Computed values

At the the study of adsorption in the RPA (on RPBE's orbitals and r2SCAN+rVV10's structures) level, the (010) face of CdAg2SiTeS3 [Cm] (sites: 1) shows a RPA adsorption energy of CO of -0.17 eV.
At the RPA, on RPBE's structures level, the (001) face of hafnium copper silicide Hf3Cu4Si4 [Immm] shows a RPA adsorption energy of CO of -2.34 eV.
At the RPA, on RPBE's structures level, the (001) face of titanium nitride Ti8N5 [P-4m2] shows a RPA adsorption energy of CO of -2.96 eV.
At the RPA, on RPBE's structures level, the (0001) face of copper arsenide Cu7As [P-6m2] (sites: 2) (remark: relaxed again to a volume 9% larger than its try's) shows a RPA adsorption energy of CO of -0.55 eV.
At the RPA, on RPBE's structures level, the (001) face of titanium zinc nitride Ti3ZnN [Cmcm] (sites: 1) shows a RPA adsorption energy of CO of -2.29 eV.
According to RPA, on RPBE's structures, the (101) face of ZrTa2Al4 intermetallic [I4/mmm] has a RPA adsorption energy of CO of -1.34 eV.
According to RPA, on RPBE's structures, the (001) surface of NbRh3Al2 [P4/mmm] has a RPA adsorption energy of CO of -1.52 eV.
At the RPA, on RPBE's structures level, the (110) surface of CaNi4P3 [P4/mmm] (sites: 1) shows a RPA adsorption energy of CO of -1.36 eV.
According to RPA, on RPBE's structures, the (0001) face of Rh3Al4 intermetallic [R-3m] has a RPA adsorption energy of CO of -1.24 eV.
According to RPA, on RPBE's structures, the (001) face of tungsten ruthenium silicide WRu3Si2 [P4/mmm] has a RPA adsorption energy of CO of -0.70 eV.
According to RPA, on RPBE's structures, the (010) face of yttrium silver telluride Y2AgTe [Cmcm] has a RPA adsorption energy of CO of -0.44 eV.
At the RPA, on RPBE's structures level, the (0001) face of NdNi4Ga6 intermetallic [P-6m2] shows a RPA adsorption energy of CO of -1.50 eV.
At the RPA, on RPBE's structures level, the (100) surface of CaPdAl [Pbcm] shows a RPA adsorption energy of CO of -0.80 eV.
According to RPA, on RPBE's structures, the (001) face of zirconium aluminum carbide Zr3AlC [Cmcm] has a RPA adsorption energy of CO of -2.39 eV.
According to RPA, on RPBE's structures, the (001) face of hafnium tantalum nitride HfTaN [P4/nmm] (sites: 2) has a RPA adsorption energy of CO of -0.57 eV.
According to RPA, on RPBE's structures, the (001) face of dysprosium rhodium germanide DyRh2Ge2 [I4/mmm] has a RPA adsorption energy of CO of -0.72 eV.
According to RPA, on RPBE's structures, the (010) surface of YNiGa [Pnma] has a RPA adsorption energy of CO of -1.44 eV.
At the RPA, on RPBE's structures level, the (31-1) face of cerium molybdenum carbide Ce2Mo2C3 [C2/m] shows a RPA adsorption energy of CO of -1.44 eV.
At the RPA, on RPBE's structures level, the (001) surface of YPd5Ga2 [I4/mmm] shows a RPA adsorption energy of CO of -0.04 eV.
At the RPA, on RPBE's structures level, the (001) face of yttrium rhodium germanide Y2RhGe [P2_1/m] shows a RPA adsorption energy of CO of -1.39 eV.
At the RPA, on RPBE's structures level, the (112) surface of D022 TiAl3 [I4/mmm] (sites: 2) shows a RPA adsorption energy of CO of -1.13 eV.
At the RPA, on RPBE's structures level, the (0001) surface of RuIr [P-6m2] shows a RPA adsorption energy of CO of -1.63 eV.
According to RPA, on RPBE's structures, the (10-10) surface of Li2Pt [P6/mmm] (sites: 1) has a RPA adsorption energy of CO of -1.37 eV.
At the RPA, on RPBE's structures level, the (111) face of L12 Zn3Nb shows a RPA adsorption energy of CO of -1.76 eV.
According to RPA, on RPBE's structures, the (010) surface of Sc2AgSe [Cmcm] has a RPA adsorption energy of CO of -0.45 eV.
At the RPA, on RPBE's structures level, the (100) surface of Pd2SnAs [P21/c] (sites: 2) shows a RPA adsorption energy of CO of -0.27 eV.
According to RPA, on RPBE's structures, the (100) face of BaPdAl intermetallic [Pbcm] has a RPA adsorption energy of CO of -0.89 eV.
According to RPA, on RPBE's structures, the (0001) face of Nb2CAs MAX phase has a RPA adsorption energy of CO of -1.82 eV.
At the the study of adsorption in the RPA (on RPBE's orbitals and r2SCAN's structures) level, the (110) face of BeGeP2 [I-42d] (sites: 1) shows a RPA adsorption energy of CO of -0.46 eV.
According to RPA, on RPBE's structures, the (0001) face of titanium gallium germanide Ti6GaGe [P-6m2] (sites: 1) has a RPA adsorption energy of CO of -2.08 eV.
At the RPA, on RPBE's structures level, the (0001) face of Ta2SiC [P6_3/mmc] shows a RPA adsorption energy of CO of -1.93 eV.
According to RPA, on RPBE's structures, the (10-14) surface of HfNbC2 [R-3m] has a RPA adsorption energy of CO of -0.54 eV.